Simulation summary

bare copper(111), reaction [C4H7O2]* + Hf(NMe2)4 → NMe2* + [C4H7O2]Hf(NMe2)3* (Hf(NMe2)4 = tetrakis(dimethylamido)hafnium) at a full inhibitor layer of butanoic acid (bound by nPrCOOH → C4H7O2* + ½ H2; 6.1 per nm²), less one molecule per cell,, 1.48 nm² cell
functional: r2SCAN+rVV10
partial charge of the reacting Cu atom at the transition state from Bader analysis: 0.31 e
partial charge of the reacting O atom at the transition state from Bader analysis: -1.31 e
partial charge of the reacting Hf atom at the transition state from Bader analysis: 2.46 e
partial charge of the reacting N atom at the transition state from Bader analysis: -1.11 e